DFT results

transition-state theory with Eckart tunneling on r2SCAN-D4//ωB97X-D3(BJ) predicts that the gas-phase ligand exchange Ir(EtCp)(CO)2 + AlH3 → IrH(CO)2 + AlH2(EtCp) (remark: not checked against measurements; in ωB97M-V at 300 °C it's limited by the products' separation, so only an upper bound; one step's saddle wasn't found in DFT) has a log₁₀ of the rate coefficient in cm³ molecule⁻¹ s⁻¹ at 100 °C in the high-pressure limit of -21.4, a log₁₀ of the rate coefficient in cm³ molecule⁻¹ s⁻¹ at 200 °C in the high-pressure limit of -18.3, a log₁₀ of the rate coefficient in cm³ molecule⁻¹ s⁻¹ at 300 °C in the high-pressure limit of -16.5 and a log₁₀ of the rate coefficient in cm³ molecule⁻¹ s⁻¹ at 400 °C in the high-pressure limit of -15.8.